compound & system & functional & remark & quadrupole coupling C_Q of ¹⁷O [MHz] & field-gradient asymmetry η \\
\hline
low-density a-InGaZnO$_4$ model with ρ = 4.75 g·cm⁻³ & O atom (bonded to 2 In, 1 Ga and 1 Zn; 3.16 Å from the defect) at an O vacancy holding one H (charge -1; as H on metal; the missing O was bonded to 2 In and 1 Zn; nearest metals Zn at 1.8 Å, In at 2.3 Å, In at 2.3 Å, Ga at 3.2 Å and Ga at 3.7 Å) & r²SCAN & such values missed their lab check; a learned potential made the glass; metals trap two of the electrons, and in HSE06 such forms are almost never as stable as charge +1 & -1.94 & 0.23 \\